Calculations on NaLiZnS2 in Amm2 with r²SCAN yield a magnetic moment per atom of 0.00 μB per atom. Calculations on CaTi2Al14Si6 in Fd-3m with GGA-PBEsol yield a magnetic moment per atom of 0.00 μB per atom. Calculations on RbCu2VS4 in Ama2 with r2SCAN+rVV10 yield a magnetic moment per atom of 0.00 μB per atom. Calculations on Li4SiO4 in P42/m with r²SCAN yield a magnetic moment per atom of 0.00 μB per atom. With r2SCAN+rVV10, we obtain for Sc3HfSe5 in Cm a magnetic moment per atom of 0.00 μB per atom. With r²SCAN, we obtain for boron oxide in P6_1 a magnetic moment per atom of 0.00 μB per atom. With r²SCAN, we obtain for YZrSe2 in R-3m a magnetic moment per atom of 0.00 μB per atom. With r2SCAN+rVV10, we obtain for manganese(II) chloride in P4_2/mnm a magnetic moment per atom of 0.00 μB per atom. Calculations on LaAcCrS4 in I4mm with r2SCAN+rVV10 yield a magnetic moment per atom of 0.00 μB per atom. With r²SCAN, we obtain for Ti4WSb in Cmmm a magnetic moment per atom of 0.00 μB per atom. With r2SCAN+rVV10, we obtain for Au3TaTe4 in P-43m a magnetic moment per atom of 0.00 μB per atom. With r²SCAN, we obtain for KBaRu4As4 in Cmmm a magnetic moment per atom of 0.00 μB per atom.